Calculated properties

Crystal & Symmetry & System & Theory & Remark & Result \\
\hline
Hf2Si3C4Ge & R3m & 6 GPa & GGA-PBEsol & without LO-TO splitting & highest zone-center phonon frequency 847 cm⁻¹ \\
InGa5As3Sb3 & P3m1 & +0.8% biaxial strain in the (0001) plane & N12 & - & computed band gap 0.00 eV \\
TaW2Cr & Imm2 & - & r²SCAN & - & density 16.29 g/cm³; mean distance to the nearest neighbour 2.669 Å; lattice constant a 3.134 Å; lattice constant b 4.449 Å; lattice constant c 8.786 Å; mean distance from the Cr site to its 8 nearest neighbours 2.693 Å \\
Au5AgGa & P4/mmm & - & PET-OMAD-S (machine-learned potential) & - & lowest optical phonon at the zone centre (negative if imaginary) 54.54 cm⁻¹ \\
Pd4Cu & Fmmm & - & r²SCAN & - & density of states within about 0.4 eV of the Fermi level 1.367 states/eV per atom \\
CsZnInBr2Cl4 & C2 & - & GGA-PBEsol & - & mean electronic relative permittivity 3.047; long-wavelength refractive index (mean over directions) 1.746 \\
Rb2TeBr3Cl3 & Cm & - & GGA-PBEsol & without LO-TO splitting & highest zone-center phonon frequency 257 cm⁻¹ \\
CsGeSbI6 & P312 & - & GGA-PBEsol & - & mean electron effective mass 0.52 electron masses \\